Computed values

beta-stannous selenide / MACE-MPA-0 (machine-learned potential) (remark: doubtful: it includes the strain energy of another functional's geometry) / formation energy from the elements: -0.4 eV per atom; vs observed: formation enthalpy = -94.5 kJ/mol, or -0.49 eV/atom (β, 298 K)
ordered Ba0.5Sr0.5ZrO3 [R3m] / PBE / formation energy from the elements: -3.3 eV per atom
TiBaSb2 [I4/mmm] / SevenNet-l3i5 (machine-learned potential) / formation energy from the elements: -0.7 eV per atom
MoWC [I-4m2] / revTPSS (remark: doubtful: it includes the strain energy of another functional's geometry) / formation energy from the elements: -0.1 eV per atom
GeScGaSe4 [I-4m2] / PBEsol (remark: doubtful: it includes the strain energy of another functional's geometry) / formation energy from the elements: -0.8 eV per atom
Cu2AlGaO4 [P-31m] / MACE-MPA-0 (machine-learned potential) / formation energy from the elements: -1.8 eV per atom
ordered SnS0.5Se0.75Te0.75 [P3m1] / r2SCAN+rVV10 (remark: doubtful: it includes the strain energy of another functional's geometry) / formation energy from the elements: -0.3 eV per atom
Ti2V2Si3Pd [Pmmm] / PET-OMat-S (machine-learned potential) / formation energy from the elements: -0.5 eV per atom
NbFeSb [F-43m] / PET-OMat-S (machine-learned potential) / formation energy from the elements: -0.3 eV per atom
AlFe2Mo [I4/mmm] / SevenNet-l3i5 (machine-learned potential) (remark: doubtful) / formation energy from the elements: -0.2 eV per atom
Hf2LaKO6 [Amm2], started as Cm / PW91 (remark: doubtful: it includes the strain energy of another functional's geometry) / formation energy from the elements: -3.3 eV per atom
AlIn2ScO6 [R3] / BLYP (remark: doubtful: it includes the strain energy of another functional's geometry) / formation energy from the elements: -2.5 eV per atom
CoCs3Br5 [I4/mcm] / LDA / formation energy from the elements: -1.6 eV per atom
Cu2Mg3P2S [P4/mmm] / r2SCAN / formation energy from the elements: -0.6 eV per atom
ordered Hf0.5Ti0.5Si2 [C2/m] / MACE-MPA-0 (machine-learned potential) / formation energy from the elements: -0.6 eV per atom
cubic CaRuO3 [Pm-3m] / PBEsol / formation energy from the elements: -1.7 eV per atom